Crystal; Space group; Case; Functional; Theoretical band gap [eV]; experimental value
AlGeTe; R-3m, No. 166; -; r2SCAN+D3(BJ); 0.88; -
TaNbCo; Fmmm, No. 69; -; DFT (r2SCAN); 0.00; -
Hf2RhPt3; P4mm, No. 99; -; HISS; 0.00; -
Ti2NiAg; P4/mmm, No. 123; -; WC; 0.00; -
ScGeSbS4; R3m, No. 160; -; hybrid DFT (HSE06); 0.89; -
VSi2C3; P3m1, No. 156; -; LAK; 0.00; -
PtPdSi; F-43m, No. 216; -; WC; 0.00; -
Al7NP3As3; R3m, No. 160; -; HISS; 1.39; -
MgO; P3m1, No. 156; sheared by +3.6% between the [1-100] and [11-20] axes; revPBE0; 6.03; unstrained MgO (NaCl type, Fm-3m): band gap 8.0 eV
ordered Sn0.5Ge0.5PbSe4; P2/m, No. 10; -; hybrid DFT (HSE06); 0.00; -
Ni9Ga2Ge; P-3m1, No. 164; -; DFT (r2SCAN); 0.00; -
GaBNAs; Pmc21, No. 26; -; hybrid DFT (HSE06); 0.56; -
ordered Mg0.5Zn0.5S; I-42d, No. 122; -; DFT-PBEsol; 2.69; -
KCdP; P63/mmc, No. 194; -; hybrid DFT (HSE06); 0.97; -
Ca2MgN2; C2/m; +1% biaxial strain in the (001) plane; r2SCANh; 1.18; -
CsKTiF6; P312, No. 149; -; rev-vdW-DF2; 4.92; -
Zn2SiO4; I-42m; +1% uniaxial strain along [001]; PBE0; 5.31; unstrained Zn2SiO4 (willemite, R-3): band gap 5.4 eV
Lu3AuO6; P-1; -; HSE12; 4.23; -
MgSc2Ag; Fm-3m, No. 225; -; hybrid DFT (HSE06); 0.00; -
ordered Sr0.5Ca0.5Te; R-3m, No. 166; -; DD-PBE0; 2.50; -
Heusler MnFe2Si; -; -; MVS; 0.00; -
Ti2In; Cmcm; -1.5% biaxial strain in the (001) plane; r2SCAN+SOC; 0.00; -
BAl4As4Sb; I-4m2, No. 119; sheared by +3% between the [100] and [001] axes; hybrid DFT (HSE06); 0.97; -
Cd3GeN; Pm-3m; on the lattice of Mg3GeN; hybrid DFT (HSE06); 0.00; -